Calculated properties

Within PET-OMat-S (machine-learned potential), rhombohedral Ti4HfCN4 (space group R3m) is found to have a frequency of the lowest Γ-point optical mode (negative values denote imaginary frequencies) of 98.80 cm⁻¹.

Within SevenNet-l3i5 (machine-learned potential), monoclinic Hf2GeSiO8 (space group C2/m) is found to have a formation energy from the elements of -2.7 eV per atom.

monoclinic Li6BiSbO8 (space group P2) was studied in MACE-MPA-0 (machine-learned potential), where its bulk modulus K equals 84 GPa.

monoclinic Na3BiFe2O6 (space group C2/m) was studied in r2SCAN, where its maximum spin magnetic moment on a single atom equals 4.070 μ_B.